DFT-PBEsol gives CaAg<sub>2</sub>Se<sub>2</sub> [I4/mmm] (using the SrAg<sub>2</sub>Se<sub>2</sub> cell parameters) an absorption edge at α = 10 μm⁻¹ of 1.411 eV, a R(589 nm) of 35.59 %, an index of refraction at 589 nm of 3.386, an imaginary refractive index (589 nm) of 1.339, an index of refraction at 193 nm of 1.833 and an imaginary refractive index (193 nm) of 1.892.
evGW0@r2SCAN gives BeTe [P42/mnm] an absorption edge at α = 10 μm⁻¹ of 4.780 eV, a R(589 nm) of 19.31 %, an index of refraction at 589 nm of 2.568, an imaginary refractive index (589 nm) of 0.000, an index of refraction at 193 nm of 3.120 and an imaginary refractive index (193 nm) of 3.281. Experiment gives BeTe (F-43m) a refractive index of 2.65 (at 589 nm).
DFT-PBEsol gives RbIO<sub>3</sub> (rubidium iodate) [Pmn2<sub>1</sub>] (remark: doubtful) an absorption edge at α = 10 μm⁻¹ of 3.110 eV, a R(589 nm) of 15.95 %, an index of refraction at 589 nm of 2.330, an imaginary refractive index (589 nm) of 0.001 and an imaginary refractive index (193 nm) of 0.784.
evGW0@r2SCAN predicts that Na<sub>2</sub>HgTe<sub>2</sub> [I4/mmm] has an absorption edge at α = 10 μm⁻¹ of 4.246 eV, a R(589 nm) of 14.10 %, an index of refraction at 589 nm of 2.203, an imaginary refractive index (589 nm) of 0.000, an index of refraction at 193 nm of 1.849 and an imaginary refractive index (193 nm) of 1.301.
DFT-HSE06 predicts that YBiO2F2 [P-4m2] has an absorption edge at α = 10 μm⁻¹ of 5.048 eV, a R(589 nm) of 12.00 %, an index of refraction at 589 nm of 2.060, an imaginary refractive index (589 nm) of 0.000, an index of refraction at 193 nm of 2.520 and an imaginary refractive index (193 nm) of 0.781.
DD-r2SCANH predicts that Cs<sub>2</sub>TiTeO<sub>6</sub> [Fm-3m] has an absorption edge at α = 10 μm⁻¹ of 3.349 eV, a R(589 nm) of 17.96 %, an index of refraction at 589 nm of 2.471, an imaginary refractive index (589 nm) of 0.000, an index of refraction at 193 nm of 1.543 and an imaginary refractive index (193 nm) of 0.415.
DFT-HSE06 gives Bi3O4Br [P4/mmm] an absorption edge at α = 10 μm⁻¹ of 4.150 eV, a R(589 nm) of 16.80 %, an index of refraction at 589 nm of 2.389, an imaginary refractive index (589 nm) of 0.000, an index of refraction at 193 nm of 2.457 and an imaginary refractive index (193 nm) of 1.259.
DFT-HSE06 gives LiSr<sub>2</sub>NS [P4/mmm] an absorption edge at α = 10 μm⁻¹ of 3.055 eV, a R(589 nm) of 16.76 %, an index of refraction at 589 nm of 2.380, an imaginary refractive index (589 nm) of 0.116, an index of refraction at 193 nm of 1.923 and an imaginary refractive index (193 nm) of 1.196.
DFT-HSE06 gives KAuO2 [C2/m] an absorption edge at α = 10 μm⁻¹ of 4.438 eV, a R(589 nm) of 10.95 %, an index of refraction at 589 nm of 1.989, an imaginary refractive index (589 nm) of 0.000 and an imaginary refractive index (193 nm) of 0.753.
DFT-HSE06 gives CaBiO<sub>2</sub>I [I4mm] (using the PbBiO<sub>2</sub>I cell parameters) an absorption edge at α = 10 μm⁻¹ of 3.850 eV, a R(589 nm) of 14.46 %, an index of refraction at 589 nm of 2.228, an imaginary refractive index (589 nm) of 0.000, an index of refraction at 193 nm of 2.647 and an imaginary refractive index (193 nm) of 1.292.
DFT-r2SCAN predicts that K<sub>2</sub>Cs<sub>2</sub>SSe [P4mm] has an absorption edge at α = 10 μm⁻¹ of 3.275 eV, a R(589 nm) of 13.07 %, an index of refraction at 589 nm of 2.133, an imaginary refractive index (589 nm) of 0.000, an index of refraction at 193 nm of 1.238 and an imaginary refractive index (193 nm) of 1.137.
M11 predicts that AlSb<sub>2</sub>O<sub>4</sub>Br [P4/mmm] has an absorption edge at α = 10 μm⁻¹ of 8.212 eV, a R(589 nm) of 10.42 %, an index of refraction at 589 nm of 1.953, an imaginary refractive index (589 nm) of 0.000, an index of refraction at 193 nm of 2.231 and an imaginary refractive index (193 nm) of 0.000.
M11 gives TlSb<sub>2</sub>O<sub>4</sub>Br [P4/mmm] an absorption edge at α = 10 μm⁻¹ of 7.242 eV, a R(589 nm) of 11.34 %, an index of refraction at 589 nm of 2.015, an imaginary refractive index (589 nm) of 0.000, an index of refraction at 193 nm of 2.412 and an imaginary refractive index (193 nm) of 0.000.
DFT-PBEsol predicts that delafossite silver gallate [R-3m] has an absorption edge at α = 10 μm⁻¹ of 2.859 eV, a R(589 nm) of 22.58 %, an index of refraction at 589 nm of 2.811, an imaginary refractive index (589 nm) of 0.015, an index of refraction at 193 nm of 1.297 and an imaginary refractive index (193 nm) of 0.690.
DFT-PBEsol gives Sr<sub>2</sub>HfS<sub>4</sub> [I4/mmm] (using the Ba<sub>2</sub>HfS<sub>4</sub> cell parameters) an absorption edge at α = 10 μm⁻¹ of 2.134 eV, a R(589 nm) of 29.32 %, an index of refraction at 589 nm of 3.293, an imaginary refractive index (589 nm) of 0.453, an index of refraction at 193 nm of 2.135 and an imaginary refractive index (193 nm) of 1.682.
LAK gives Sr2MgSe3 [Immm] (on the lattice of Ca2MgSe3) an absorption edge at α = 10 μm⁻¹ of 3.724 eV, a R(589 nm) of 16.89 %, an index of refraction at 589 nm of 2.396, an imaginary refractive index (589 nm) of 0.000, an index of refraction at 193 nm of 2.624 and an imaginary refractive index (193 nm) of 1.249.
DFT-r2SCAN predicts that KCaSb [P4/nmm] has an absorption edge at α = 10 μm⁻¹ of 2.414 eV, a R(589 nm) of 26.54 %, an index of refraction at 589 nm of 3.123, an imaginary refractive index (589 nm) of 0.062, an index of refraction at 193 nm of 0.984 and an imaginary refractive index (193 nm) of 1.108.
rMGGAC gives K2HgTe2 [I4/mmm] an absorption edge at α = 10 μm⁻¹ of 3.431 eV, a R(589 nm) of 12.79 %, an index of refraction at 589 nm of 2.114, an imaginary refractive index (589 nm) of 0.000, an index of refraction at 193 nm of 1.603 and an imaginary refractive index (193 nm) of 1.217.
M06-SX predicts that NaNbO3 [P4mm] has an absorption edge at α = 10 μm⁻¹ of 4.789 eV, a R(589 nm) of 12.27 %, an index of refraction at 589 nm of 2.078, an imaginary refractive index (589 nm) of 0.000, an index of refraction at 193 nm of 2.906 and an imaginary refractive index (193 nm) of 1.040.
r2SCAN0 predicts that KNaCs<sub>2</sub>Se<sub>2</sub> [P4mm] has an absorption edge at α = 10 μm⁻¹ of 4.065 eV, a R(589 nm) of 10.49 %, an index of refraction at 589 nm of 1.958, an imaginary refractive index (589 nm) of 0.000, an index of refraction at 193 nm of 1.777 and an imaginary refractive index (193 nm) of 1.115.
M06 gives Sb<sub>3</sub>O<sub>4</sub>Br [P4/mmm] an absorption edge at α = 10 μm⁻¹ of 4.079 eV, a R(589 nm) of 18.28 %, an index of refraction at 589 nm of 2.494, an imaginary refractive index (589 nm) of 0.000, an index of refraction at 193 nm of 2.704 and an imaginary refractive index (193 nm) of 1.493.
TASK predicts that TlRbHgTe [F-43m] has an absorption edge at α = 10 μm⁻¹ of 2.418 eV, a R(589 nm) of 26.71 %, an index of refraction at 589 nm of 3.139, an imaginary refractive index (589 nm) of 0.006, an index of refraction at 193 nm of 1.381 and an imaginary refractive index (193 nm) of 1.821.
mBJ gives Li<sub>2</sub>TiTeO<sub>6</sub> [Fm-3m] an absorption edge at α = 10 μm⁻¹ of 4.027 eV, a R(589 nm) of 11.50 %, an index of refraction at 589 nm of 2.026, an imaginary refractive index (589 nm) of 0.000, an index of refraction at 193 nm of 1.854 and an imaginary refractive index (193 nm) of 0.886.
GW (G0W0@HSE06) gives Sr<sub>3</sub>Sc<sub>2</sub>O<sub>5</sub>Te [P4/mmm] an absorption edge at α = 10 μm⁻¹ of 5.202 eV, a R(589 nm) of 12.63 %, an index of refraction at 589 nm of 2.102, an imaginary refractive index (589 nm) of 0.000, an index of refraction at 193 nm of 2.669 and an imaginary refractive index (193 nm) of 1.344.
DFT-HSE06 predicts that KBaSb [P4/nmm] has an absorption edge at α = 10 μm⁻¹ of 2.269 eV, a R(589 nm) of 26.44 %, an index of refraction at 589 nm of 3.077, an imaginary refractive index (589 nm) of 0.334, an index of refraction at 193 nm of 0.991 and an imaginary refractive index (193 nm) of 1.101.
r2SCAN+D3(BJ) gives CdI2-type stannic selenide an absorption edge at α = 10 μm⁻¹ of 1.788 eV, a R(589 nm) of 33.25 %, an index of refraction at 589 nm of 3.596, an imaginary refractive index (589 nm) of 0.652, an index of refraction at 193 nm of 1.500 and an imaginary refractive index (193 nm) of 2.727. Experimentally, it has a refractive index of 2.88 (at 589 nm, least principal value).
LAK predicts that NaCuAl2O4 [R-3m] (1 + 1 superlattice) has an absorption edge at α = 10 μm⁻¹ of 3.361 eV, a R(589 nm) of 10.31 %, an index of refraction at 589 nm of 1.946, an imaginary refractive index (589 nm) of 0.003, an index of refraction at 193 nm of 1.727 and an imaginary refractive index (193 nm) of 0.337.
M11-L predicts that KYS2 [P-3m1] has an absorption edge at α = 10 μm⁻¹ of 3.382 eV, a R(589 nm) of 17.08 %, an index of refraction at 589 nm of 2.409, an imaginary refractive index (589 nm) of 0.000, an index of refraction at 193 nm of 1.808 and an imaginary refractive index (193 nm) of 1.572.
TASK gives NaCuF2 [P63/mmc] an absorption edge at α = 10 μm⁻¹ of 5.721 eV, a R(589 nm) of 5.087 %, an index of refraction at 589 nm of 1.580, an imaginary refractive index (589 nm) of 0.049, an index of refraction at 193 nm of 1.497 and an imaginary refractive index (193 nm) of 0.163.
SCAN gives Cs<sub>2</sub>TiF<sub>6</sub> (cesium hexafluorotitanate(IV)) [Fm-3m] an absorption edge at α = 10 μm⁻¹ of 5.751 eV, a R(589 nm) of 5.081 %, an index of refraction at 589 nm of 1.582, an imaginary refractive index (589 nm) of 0.000, an index of refraction at 193 nm of 0.603 and an imaginary refractive index (193 nm) of 0.988.
LAK predicts that CuAlO<sub>2</sub> (copper(I) aluminate) [R-3m] has an absorption edge at α = 10 μm⁻¹ of 3.018 eV, a R(589 nm) of 15.73 %, an index of refraction at 589 nm of 2.309, an imaginary refractive index (589 nm) of 0.101, an index of refraction at 193 nm of 1.896 and an imaginary refractive index (193 nm) of 0.691.
MS1 gives Pb<sub>6</sub>SiO<sub>8</sub> [F-43m] an absorption edge at α = 10 μm⁻¹ of 3.218 eV, a R(589 nm) of 17.91 %, an index of refraction at 589 nm of 2.468, an imaginary refractive index (589 nm) of 0.000, an index of refraction at 193 nm of 1.440 and an imaginary refractive index (193 nm) of 1.511.